Simulation summary

PBEsol run on HfZr3Zn8 in P3m1, neutral Zr vacancy (next to 3 Hf, 12 Zn and 1 Zr), 36-atom cell, from the pure elements finished: defect formation energy = 1.99 eV
SevenNet-l3i5 (machine-learned potential) run on D019 MoCo₃ in #194, niobium-on-cobalt substitution, substitution level 1/18 finished: substitution energy = 0.61 eV
r2SCAN+rVV10 run on monoclinic Ba₂YB₂O₆Cl in #11, neutral barium monovacancy (11-fold site), 48-site supercell finished: net spin moment of the cell = 2 μB, largest spin moment on one atom = 0.248 μB
N12-SX run on alpha-uranium trioxide in #164, (101̄0) face, 19.5 Å thin film (remark: doubtful: the step to a band edge, which was taken from another method's bands, may not hold here) finished: electron affinity = 4.74 eV
r²SCAN run on rhombohedral zinc metasilicate (ZnSiO₃) in #161 finished: energy of formation = -2.30 eV per atom [experiment: ZnSiO3 (phase not stated): formation enthalpy -1260 kJ/mol (298 K)]
PBEsol run on V4FeGe3 in C2/c, Os substituting for Fe, 1 in 4 finished: density of states within about 0.4 eV of the Fermi level = 0.845 states/eV per atom, spin polarisation near the Fermi level = -0.20 %, net spin moment of the cell = 6.059 μB, largest spin moment on one atom = 1.862 μB
PBEsol run on tetragonal Y₈Al in #139, (110) face, 22.1 Å thin film finished: surface energy = 1.07 J/m²
HSEsol+SOC run on orthorhombic Ca₂IrRhZn₄ in #38 finished: computed band gap = 0.00 eV
rMS-RPBEl run on rhombohedral Ti₃InS₆ in #148, neutral native titanium interstitial, 40-atom supercell, referenced to the pure elements (remark: doubtful: it includes the strain energy of another functional's geometry) finished: defect formation energy = -0.27 eV
PBEsol run on trigonal Ba₃Sr₂In₄ in #164 finished: energy of formation = -0.40 eV per atom
PET-OMat-S+D3(BJ) (machine-learned potential) run on wolframite indium tantalate, zinc-on-indium substitution, substitution level 1/4 finished: substitution energy = 2.43 eV
r²SCAN run on orthorhombic yttrium(III) telluride (Y₂Te₃) in #70, (001) face, 6.4 Å thin film finished: surface energy = 0.45 J/m²